Computed values

- trigonal GeSiCSn (P3m1, #156), neutral Ge antisite on the Sn site (Ge(Sn)), 36-atom simulation cell: AM05 electronic density of states near the Fermi level (within about 0.4 eV) 0.099 states/eV per atom
- trigonal NbSiC₂ (P3m1, #156), neutral C vacancy (V(C)) (site 4 of 6), 48-atom simulation cell: DFT-LDA electronic density of states near the Fermi level (within about 0.4 eV) 0.354 states/eV per atom